DFT results

r2SCAN+rVV10+SOC run on LiZrPdIn in F-43m, Hg substituting for In, 1 in 8 finished: substitutional energy = 0.94 eV